* combined attack of HF and H3O⁺ in aqueous solution that cleaves the Si–N bond at a Si(NH2)-NH vertex of the Si4(NH)6 cage (silicon nitride cluster model, H on the other vertices), 3 extra explicit H2O, [preassociated etchant] = 1 M, direct route, no adduct: LC-ωPBE-D3(BJ)/SMD//B3LYP-D4 (remark: this method missed its lab check) complexation free energy at 25 °C (reactant complex minus separated reactants) -36.7 kJ/mol, free-energy barrier from the separated reactants at 25 °C for forming Si–F and breaking Si–N with 2 H transfers -20.6 kJ/mol, ΔG of the product complex vs. separated reactants (25 °C) -182.1 kJ/mol
* clean GaN(10-10) surface, neutral S atom on N's site, A = 1.32 nm² per surface cell: RPBE//r2SCAN+rVV10 (remark: r2SCAN+rVV10 missed its lab check; the reference has a trapped carrier, so it depends on that one's depth) energy change on moving the atom from the sixth layer to the top layer -2.69 eV, ΔE_seg from layer 6 to layer 2, negative when the atom prefers layer 2 -0.77 eV, segregation energy from the sixth atomic layer to the third atomic layer, negative if favourable -0.77 eV, fourth-layer segregation energy, referenced to the sixth layer, negative if favourable -0.20 eV
* CH3I adsorbed on Si-terminated NbSi2(10-12): optB88-vdW//rev-vdW-DF2 (remark: the same calculation in rev-vdW-DF2 missed its lab check) adsorbate binding energy (negative = attractive) -0.69 eV, formation energy relative to CH4(g), HI(g) and H2(g) -0.06 eV
* TiN(100) slab with N/Ti termination and a CH3O adsorbate layer, in-plane cell area 1.07 nm²: rev-vdW-DF2 work function Φ at 9.3 nm⁻² 3.28 eV, average Bader charge per adsorbate at a coverage of 9.3 nm⁻² -0.50 e, work function Φ at 10.2 nm⁻² 3.18 eV, average Bader charge per adsorbate at a coverage of 10.2 nm⁻² -0.50 e, work function Φ at 11.2 nm⁻² 3.31 eV, average Bader charge per adsorbate at a coverage of 11.2 nm⁻² -0.49 e
* electron-attachment-induced cleavage of vapor-phase GaClBr2 into neutral GaBr2 and the atomic chlorine anion: r2SCAN-D4//ωB97X-D3(BJ) (remark: not checked against measurements) thermochemical threshold at 0 K 0.43 eV
* amorphous oxide with a metal composition of In:Ga:Zn = 2:1:2, In atom (bonded to 5 O; 3.81 Å from the defect) at an O vacancy (charge 0; the missing O was bonded to 3 In and 1 Ga; nearest metals Ga at 1.8 Å, In at 2.0 Å, In at 2.4 Å, In at 2.5 Å and Ga at 3.5 Å): HSE06 on r2SCAN geometries (remark: such values missed their lab check, which had only other elements; a learned potential made the glass) ¹¹⁵In NQCC (C_Q) 238 MHz
* amorphous oxide with a metal composition of In:Ga:Zn = 3:1:2, In atom (with a share of the trapped electrons; neighbours O at 2.23, 2.25, 2.28 and 2.30 Å; nearest metal Zn at 3.10 Å; 1.66 Å from the defect) at an O vacancy holding one H (charge -1; as H on metal; the missing O was bonded to 3 In and 1 Zn; nearest metals In at 1.7 Å, In at 2.1 Å, In at 2.5 Å, In at 2.7 Å and Zn at 3.7 Å): r²SCAN (remark: such values missed their lab check, which had only other elements; a learned potential made the glass; it may ionize in a larger cell; metals trap two of the electrons, and in HSE06 such forms are almost never as stable as charge +1; the sign means little, as η is near 1) ¹¹⁵In NQCC (C_Q) 78 MHz, quadrupolar asymmetry parameter ηQ 0.62
* ZnMe2 adsorbed on hydroxylated monoclinic HfO2(-111), with 2.3 terminal OH and 2.3 bridging OH per nm², coverage 0.76 per nm², intact: rev-vdW-DF2//r2SCAN+rVV10 (remark: not checked against measurements) electronic adsorption energy ΔE_ads, exothermic negative -0.72 eV